Simulation summary

Pd7Ag (Fm-3m), neutral Ag-on-Pd antisite (next to 2 Ag and 10 Pd), 32-atom cell
functional: r2SCAN
average outward relaxation of the first-neighbor shell around the defect: 0.011 Å
maximum atomic displacement in the host lattice: 0.016 Å

antifluorite Mg2C, (111) face, slab thickness = 18.8 Å
functional: WC
E_vac − E_CBM: 2.1 eV

Hf2ZrSeTe5 (P3m1)
functional: LDA
DOS within ~0.4 eV of EF: 0.290 states/eV per atom

Ga6In2As7Sb (Cm)
functional: r2SCAN
enthalpy of formation: -0.4 eV atom⁻¹